First-principles data

crystal; case; functional; remark; result
gaseous WSCl2⁺; doublet, cation of: dichlorosulfidotungsten; ωB97X-D3(BJ); -; "W partial atomic charge (Hirshfeld) 0.71 e; S partial atomic charge (Hirshfeld) 0.12 e; Hirshfeld partial charge on each chlorine atom 0.08 e; Hirshfeld spin population ρ_spin(W) 1.04; Hirshfeld spin population ρ_spin(S) -0.07; Hirshfeld atomic spin population of each Cl 0.01"
gaseous W(N2)⁻; quartet, anion of: (dinitrogen)tungsten; ωB97X-D3(BJ); a ground state's spin is unsure; "W partial atomic charge (Hirshfeld) -0.53 e; Hirshfeld charge on the dinitrogen ligand -0.47 e; Hirshfeld spin population ρ_spin(W) 3.26; Hirshfeld spin population on the dinitrogen ligand -0.26"
gaseous WFCl3⁻; quartet, anion of: trichlorofluorotungsten; ωB97X-D3(BJ); -; "W partial atomic charge (Hirshfeld) 0.30 e; F partial atomic charge (Hirshfeld) -0.30 e; Hirshfeld partial charge on each chlorine atom -0.34 e; Hirshfeld spin population ρ_spin(W) 2.65; Hirshfeld spin population ρ_spin(F) 0.08; Hirshfeld atomic spin population of each Cl 0.10"
gaseous WI2⁺; quartet, cation of: tungsten diiodide; ωB97X-D3(BJ); -; "W partial atomic charge (Hirshfeld) 0.56 e; Hirshfeld partial charge on each iodine atom 0.22 e; Hirshfeld spin population ρ_spin(W) 3.00; Hirshfeld atomic spin population of each I 0.00"
gaseous WOCl4(AsH3)⁺; doublet, in loosely held pieces, cation of: (arsine)tetrachlorooxotungsten; ωB97X-D3(BJ); DFT may falsely share the charge between the ion's pieces; "W partial atomic charge (Hirshfeld) 0.71 e; O partial atomic charge (Hirshfeld) -0.19 e; lowest Cl Hirshfeld atomic charge -0.07 e; most positive Hirshfeld charge on a single Cl atom 0.01 e; Hirshfeld spin population ρ_spin(W) 0.01; Hirshfeld spin population ρ_spin(O) 0.00"
gaseous WO(NMe2)⁻; triplet, anion of: (dimethylamido)oxotungsten; ωB97X-D3(BJ); a ground state's spin is unsure; "W partial atomic charge (Hirshfeld) -0.16 e; O partial atomic charge (Hirshfeld) -0.49 e; net Hirshfeld charge on the dimethylamide ligand -0.35 e; Hirshfeld spin population ρ_spin(W) 1.99; Hirshfeld spin population ρ_spin(O) -0.02; Hirshfeld spin population on the dimethylamido ligand 0.03"
gaseous W(CO)5(OH2); name: aquapentacarbonyltungsten; ωB97X-D3(BJ); -; "W partial atomic charge (Hirshfeld) 0.03 e; algebraically smallest Hirshfeld charge of an individual carbon monoxide ligand -0.12 e; maximum Hirshfeld partial charge among the CO ligands -0.02 e; Hirshfeld charge on the aqua ligand 0.23 e"
gaseous W(CO)3(PH3)⁺; doublet, cation of: tricarbonyl(phosphine)tungsten; ωB97X-D3(BJ); -; "W partial atomic charge (Hirshfeld) 0.44 e; algebraically smallest Hirshfeld charge of an individual carbon monoxide ligand 0.02 e; maximum Hirshfeld partial charge among the CO ligands 0.11 e; Hirshfeld (stockholder) charge on the phosphane ligand 0.39 e; Hirshfeld spin population ρ_spin(W) 0.70; lowest integrated Hirshfeld spin density on a single carbonyl ligand 0.07"
gaseous W(CO)5(N2); name: pentacarbonyl(dinitrogen)tungsten; ωB97X-D3(BJ); -; "W partial atomic charge (Hirshfeld) 0.03 e; algebraically smallest Hirshfeld charge of an individual carbon monoxide ligand -0.06 e; maximum Hirshfeld partial charge among the CO ligands -0.01 e; Hirshfeld charge on the dinitrogen ligand 0.06 e"
gaseous WOCl2⁻; doublet, anion of: dichlorooxotungsten; ωB97X-D3(BJ); -; "W partial atomic charge (Hirshfeld) 0.05 e; O partial atomic charge (Hirshfeld) -0.40 e; Hirshfeld partial charge on each chlorine atom -0.32 e; Hirshfeld spin population ρ_spin(W) 0.89; Hirshfeld spin population ρ_spin(O) -0.02; Hirshfeld atomic spin population of each Cl 0.07"
gaseous WOF2⁻; doublet, anion of: difluorooxotungsten; ωB97X-D3(BJ); -; "W partial atomic charge (Hirshfeld) 0.09 e; O partial atomic charge (Hirshfeld) -0.46 e; Hirshfeld partial charge on each fluorine atom -0.32 e; Hirshfeld spin population ρ_spin(W) 0.92; Hirshfeld spin population ρ_spin(O) -0.02; Hirshfeld atomic spin population of each F 0.05"
gaseous WCl5(AsH3); name: (arsine)pentachlorotungsten; ωB97X-D3(BJ); -; "W partial atomic charge (Hirshfeld) 0.42 e; lowest Cl Hirshfeld atomic charge -0.19 e; most positive Hirshfeld charge on a single Cl atom -0.10 e; Hirshfeld charge on the arsine ligand 0.29 e; Hirshfeld spin population ρ_spin(W) 0.73; minimum Hirshfeld spin population on any Cl atom -0.01"
gaseous WHCl4⁺; singlet, cation of: tetrachlorohydridotungsten; ωB97X-D3(BJ); -; "W partial atomic charge (Hirshfeld) 0.66 e; H partial atomic charge (Hirshfeld) 0.01 e; lowest Cl Hirshfeld atomic charge 0.07 e; most positive Hirshfeld charge on a single Cl atom 0.10 e"
gaseous WOCl4(SMe2)⁻; doublet, anion of: tetrachloro(dimethyl sulfide)oxotungsten; ωB97X-D3(BJ); -; "W partial atomic charge (Hirshfeld) 0.44 e; O partial atomic charge (Hirshfeld) -0.31 e; lowest Cl Hirshfeld atomic charge -0.30 e; most positive Hirshfeld charge on a single Cl atom -0.28 e; Hirshfeld charge on the dimethyl sulfide ligand 0.01 e; Hirshfeld spin population ρ_spin(W) 0.81"
gaseous WF3(OH)⁺; doublet, cation of: trifluoro(hydroxo)tungsten; ωB97X-D3(BJ); -; "W partial atomic charge (Hirshfeld) 1.19 e; Hirshfeld partial charge on each fluorine atom -0.09 e; Hirshfeld charge on the hydroxyl group 0.09 e; Hirshfeld spin population ρ_spin(W) 0.81; Hirshfeld atomic spin population of each F 0.04; Hirshfeld ρ_s(OH ligand) 0.05"
gaseous WH2Cl2⁺; doublet, cation of: dichlorodihydridotungsten; ωB97X-D3(BJ); -; "W partial atomic charge (Hirshfeld) 0.74 e; Hirshfeld partial charge on each hydrogen atom 0.00 e; Hirshfeld partial charge on each chlorine atom 0.13 e; Hirshfeld spin population ρ_spin(W) 0.94; Hirshfeld atomic spin population of each H 0.02; Hirshfeld atomic spin population of each Cl 0.01"